When the Ge(Se) (q = 0) defect (site 1 of 3) in Ge6SSe3Te2 (P1) (36-atom supercell, referenced to the pure elements) is calculated with r2SCAN (remark: doubtful: it includes the strain energy of another functional's geometry), the formation energy is 1.50 eV. When a neutral Sb-on-In antisite (site 4 of 4) in In4Ga3As6Sb (R3m) (42-atom cell, from the pure elements) is calculated with LDA (remark: doubtful: it includes the strain energy of another functional's geometry), the formation energy is 1.66 eV. When the Hf(Zr) (q = 0) defect in HfZr2V2N5 (R-3m) (40-atom supercell, referenced to the pure elements) is calculated with PBEsol (remark: doubtful: the cells may be in different spin or electronic states, so their differences needn't come from the stated change), the formation energy is -0.21 eV. We ran optB88-vdW on the v(Nb) (q = 0) defect (next to 12 Nb and 2 Ru) in Nb4Ru (P-1) (supercell size: 35 atoms, chemical potential limit: Ru-rich) (remark: doubtful: it includes the strain energy of another functional's geometry) and found that its formation energy is 2.74 eV. When the v(As) (q = 0) defect (4-fold site) in ordered BaAg2Sb0.5As1.5 (P-4m2) (30-atom supercell, referenced to the pure elements) is calculated with HSE06 (remark: doubtful: it includes the strain energy of another functional's geometry), the formation energy is 0.17 eV. When the v(Ge) (q = 0) defect (site 2 of 3) in IrGe2 (C2/m) (supercell size: 36 atoms, chemical potential limit: Ge-rich) is calculated with rev-vdW-DF2 (remark: doubtful: it includes the strain energy of another functional's geometry), the formation energy is 1.85 eV. We ran HSE06 on the In(Zn) (q = 0) defect in AgZn4In (F-43m) (24-atom supercell, referenced to the pure elements) (remark: doubtful: it includes the strain energy of another functional's geometry) and found that its formation energy is 0.97 eV. We ran r2SCAN on the Al(P) (q = 0) defect in ordered Ga0.5Al0.5P0.5As0.5 (P3m1) (36-atom supercell, referenced to the pure elements) and found that its formation energy is 4.22 eV. When the v(Cd) (q = 0) defect (next to 2 F and 4 O) in Cd5B3O9F (Cm) (36-atom supercell, referenced to the pure elements) is calculated with r2SCAN+D4 (remark: doubtful: it includes the strain energy of another functional's geometry), the formation energy is 5.67 eV. When the v(Zn) (q = 0) defect (4-fold site) in ordered ZnGe0.5Si0.5N2 (Pm) (32-atom supercell, referenced to the pure elements) is calculated with HSE06 (remark: doubtful: it includes the strain energy of another functional's geometry), the formation energy is 5.51 eV. We ran PET-MAD-S 1.6 (machine-learned potential) on a neutral Pt-on-Ga antisite (5-fold site) in SrPtGa6 (P4/mmm) (32-atom cell, from the pure elements) and found that its formation energy is -1.13 eV. When the v(O) (q = 0) defect in RaPtBiO6 (P312) (27-atom supercell, referenced to the pure elements) is calculated with r2SCAN+rVV10, the formation energy is 1.04 eV. When the Zn(Cd) (q = 0) defect in ordered Cd0.25Zn0.75Te (P1) (32-atom supercell, referenced to the pure elements) is calculated with PET-OMat-S (machine-learned potential), the formation energy is -0.07 eV. When a neutral O vacancy in calcite-type FeBO3 (R-3c) (40-atom cell, from the pure elements) is calculated with PBEsol (remark: doubtful), the formation energy is 4.54 eV. We ran MACE-MPA-0 (machine-learned potential) on the v(S) (q = 0) defect in Zr2S3 (P-31c) (supercell size: 40 atoms, chemical potential limit: Zr-rich) and found that its formation energy is 1.01 eV. We ran PBEsol on the Ta(Nb) (q = 0) defect in TiTa4NbC6 (P3m1) (48-atom supercell, referenced to the pure elements) and found that its formation energy is -0.15 eV. When the v(Mg) (q = 0) defect in MgGa3 (Pm-3m) (supercell size: 32 atoms, chemical potential limit: Ga-rich) is calculated with MACE-MPA-0 (machine-learned potential), the formation energy is 0.13 eV. We ran SCAN+rVV10 on a neutral Ca-on-Pd antisite (site 2 of 2) in CaYPd6 (P-6m2) (24-atom cell, from the pure elements) (remark: doubtful: it includes the strain energy of another functional's geometry) and found that its formation energy is -0.43 eV. When the v(Cl) (q = 0) defect in Ca2NCl (P63/mmc) (32-atom supercell, referenced to the pure elements) is calculated with HSE06 (remark: doubtful: it includes the strain energy of another functional's geometry), the formation energy is 4.58 eV. When the v(Ti) (q = 0) defect (site 1 of 2) in HfTi2NbN4 (P4mm) (32-atom supercell, referenced to the pure elements) is calculated with r2SCAN (remark: doubtful), the formation energy is 2.59 eV. When the v(Co) (q = 0) defect in CoZnSnO4 (Imma) (28-atom supercell, referenced to the pure elements) is calculated with r2SCAN+rVV10, the formation energy is 2.67 eV. When the v(Cu) (q = 0) defect in CuGe (P63/mmc) (supercell size: 32 atoms, chemical potential limit: Ge-rich) is calculated with PBEsol, the formation energy is 0.70 eV. When the v(Hf) (q = 0) defect in Hf4NbN4 (I4/m) (36-atom supercell, referenced to the pure elements) is calculated with r2SCAN, the formation energy is 3.15 eV. We ran HSE06 on the v(Se) (q = 0) defect (next to 2 Sn and 1 Ti) in TiSn2PtSe8 (P2/m) (24-atom supercell, referenced to the pure elements) (remark: doubtful: it includes the strain energy of another functional's geometry) and found that its formation energy is 1.04 eV. We ran r2SCAN+SOC on the Cu(Zn) (q = 0) defect in AuCu2Zn (P4/mmm) (32-atom supercell, referenced to the pure elements) and found that its formation energy is 0.32 eV. We ran MS0 on the v(Ca) (q = 0) defect (3-fold site) in Ca2BN (C2/m) (24-atom supercell, referenced to the pure elements) (remark: doubtful: it includes the strain energy of another functional's geometry) and found that its formation energy is 2.30 eV. When a neutral Si vacancy in YNiCuSi2 (I-4m2) (25-atom cell, from the pure elements) is calculated with r2SCAN+rVV10, the formation energy is 2.97 eV. When a neutral Pd interstitial in Ti2PdN (P63/mmc) (32-atom cell, from the pure elements) is calculated with r2SCAN+SOC, the formation energy is 4.47 eV. We ran PBEsol on a neutral Cu vacancy (site 1 of 3) in PtCu6 (R-3m) (28-atom cell, Cu-rich) and found that its formation energy is 1.10 eV. We ran SevenNet-0 (machine-learned potential) on the O(i) (q = 0) defect in Ca2Ir2GaSi (P4mm) (24-atom supercell, referenced to the pure elements) (remark: doubtful) and found that its formation energy is -3.77 eV. We ran r2SCAN+D4 on the Se(Te) (q = 0) defect (site 2 of 4) in Hg6ZnSe3Te4 (Cm) (42-atom supercell, referenced to the pure elements) and found that its formation energy is -0.18 eV. When a neutral Mg vacancy (site 2 of 2) in Mg2Zn3SSe4 (R3m) (40-atom cell, from the pure elements) is calculated with HSE06 (remark: doubtful: it includes the strain energy of another functional's geometry), the formation energy is 5.48 eV.